Simulation summary

crystal & symmetry & theory & result \\
\hline
In3Al2BAs6 & Cm & DFT-PBE & formation energy -0.14 eV per atom \\
GeC & P3m1 & HSE03 & calculated smallest direct gap 4.018 eV \\